## intermetallic PtAuAg2 [C2/m, monoclinic]
DFT-PBEsol results
cell volume per atom: 16.2 Å^3/atom